When initially bare bixbyite In2O3(111), after replacing 3.4 O per nm² by S (1.78 nm² surface cell) is calculated with r2SCAN+rVV10 (remark: from a provisional projection), the mean ICOHP per S-In bond, added S with 3 In neighbors is -4.21 eV and the ⟨ICOBI⟩(S–In), added S, CN_In = 3 is 0.66.